Simulation summary

- O vacancy in amorphous In2O3 (in cells of 150 atoms), no. of sampled sites that can trap electrons: 15, Fermi level position: CBM: HSE06 (relaxed in HSE06) (remark: a learned potential made the glass; not checked against measurements) percentage of sites with q = +2 as the lowest-energy charge state 100 %